Calculated properties

Formula	Symmetry	Theory	Formation energy [eV atom⁻¹]
KPtF6	R-3m	GGA-PBEsol	-1.76